r2SCAN gives LiFe2Ir4Ga [I41/amd] a calculated band gap of 0.0 eV.